WC predicts that a Ta_Sn center in SnS₂ in I4₁/amd (1 in every 8 substituted) (remark: doubtful: it includes the strain energy of another functional's geometry) has a substitution energy of -1.31 eV. r²SCAN predicts that a Cd_Ga center (8-fold site) in SrLaGa₂ in P-1 (1 in every 16 substituted) has a substitution energy of 0.75 eV. AM05 gives a Cd_In center (site 2 of 2) in Mg₁₂PtIn₃ in P4/mmm (1 in every 6 substituted) (remark: doubtful: it includes the strain energy of another functional's geometry) a substitution energy of 0.13 eV. r²SCAN gives Al substituting for Cd in BaCdOSe in P63mc (1 in 8) a substitution energy of -0.67 eV. MACE-MPA-0+D3(BJ) (machine-learned potential) gives Te substituting for I (site 1 of 2) in RbKPb2I6 in R3 (1 in 18) a substitution energy of 2.02 eV. PET-OMat-S (machine-learned potential) predicts that Cu substituting for Mg in BaMgF4 in Cmc21 (1 in 4) has a substitution energy of 6.02 eV. rev-vdW-DF2 predicts that a Cd_In center (8-fold site) in La₃Zn₈In₃ in C2/m (1 in every 6 substituted) (remark: doubtful: it includes the strain energy of another functional's geometry) has a substitution energy of 0.13 eV. PET-OMat-S+D3(BJ) (machine-learned potential) gives a Sb_Bi center (site 2 of 2) in SrPdBi₂O₆ in R3 (1 in every 8 substituted) a substitution energy of 0.23 eV. r²SCAN predicts that an O_F center in FrRhF₆ in R-3 (1 in every 18 substituted) has a substitution energy of 2.09 eV. r²SCAN predicts that a Ra_K center in KBe₂BO₃F₂ in R32 (1 in every 4 substituted) has a substitution energy of 1.18 eV. GGA-PBEsol gives a Re_Sb center in Cu₃SbSe₄ in I-42m (1 in every 4 substituted) a substitution energy of 1.29 eV. GGA-PBEsol predicts that a Na_Pb center (site 4 of 4) in Pb₄Sn₃Se₂Te₅ in Cm (1 in every 12 substituted) has a substitution energy of -0.59 eV. r2SCAN+rVV10 gives an O_S center (site 4 of 5) in Mo₂Re₂S₅Te₃ in Pm (1 in every 10 substituted) a substitution energy of -0.72 eV. optB88-vdW predicts that an As_Se center (next to 3 Ta) in HfTaS₂Se₂ in Cm (1 in every 12 substituted) (remark: doubtful: it includes the strain energy of another functional's geometry) has a substitution energy of 1.11 eV. PET-OMat-S (machine-learned potential) predicts that a Sb_Zn center in Zn₂Ti₃O₈ in C2/m (1 in every 4 substituted) has a substitution energy of 1.66 eV. HSE predicts that a Ta_Mo center in Ti₂WMoC₃ in P1 (1 in every 4 substituted) has a substitution energy of -0.80 eV. GGA-PBEsol predicts that a Ga_Si center in Ir₂Si in Pnma (1 in every 8 substituted) has a substitution energy of 0.95 eV. HSE06+D3(BJ) predicts that a Cl_S center (site 1 of 4) in Hf₃Zr₂S₈Te₂ in P-3m1 (1 in every 32 substituted) has a substitution energy of 0.19 eV. r²SCAN gives a Sn_Ga center in Mg₃Ga in Pmmn (1 in every 8 substituted) a substitution energy of 0.12 eV. r²SCAN predicts that a N_Se center (6-fold site) in Ti₃Se₄ in P6₃/m (1 in every 16 substituted) has a substitution energy of 0.74 eV. MACE-MPA-0 (machine-learned potential) gives Fe substituting for Rh in A15 Cr3Rh in Pm-3n (1 in 8) a substitution energy of 0.60 eV. r2SCAN+SOC gives a Bi_Sb center (4-fold site) in LaCuPdSb₂ in Cmme (1 in every 12 substituted) (remark: doubtful: it includes the strain energy of another functional's geometry) a substitution energy of 0.45 eV. rev-vdW-DF2 predicts that an As_Te center (site 2 of 2) in Ge₄SeTe₃ in Cm (1 in every 9 substituted) (remark: doubtful: it includes the strain energy of another functional's geometry) has a substitution energy of 0.52 eV. GGA-PBEsol predicts that Br substituting for Te in Cs2PdSeTe in Cm (1 in 7) has a substitution energy of -0.26 eV. GGA-PBEsol predicts that Cd substituting for In (11-fold site) in Cu2In3 in P-3m1 (1 in 18) has a substitution energy of -0.18 eV. GGA-PBEsol predicts that a Ru_Mn center in Heusler Co₂MnGa in Fm-3m (1 in every 8 substituted) has a substitution energy of 0.99 eV. DFT-LDA gives a Zn_Ni center in NiCuSn₂ in Pmma (1 in every 8 substituted) (remark: doubtful: it includes the strain energy of another functional's geometry) a substitution energy of 0.75 eV. SevenNet-l3i5 (machine-learned potential) gives Ag substituting for Si in monoclinic Cu2SiS3 in Cc (1 in 6) a substitution energy of 1.79 eV. PET-OMat-S (machine-learned potential) predicts that a Sb_Te center in a sheet of Pt₃TeSe₅ (1 in every 4 substituted) has a substitution energy of 0.41 eV. SOGGA predicts that Sc substituting for Nb (site 3 of 3) in Nb7Au in P4/mmm (1 in 28) has a substitution energy of 0.11 eV. SevenNet-0 (machine-learned potential) predicts that a F_O center (6-fold site) in Ca₆TaO₈ in I4/mmm (1 in every 16 substituted) has a substitution energy of 1.34 eV. r²SCAN predicts that a W_Mo center (site 3 of 3) in Nb₆Mo₅Ge in C2/m (1 in every 10 substituted) has a substitution energy of 0.26 eV.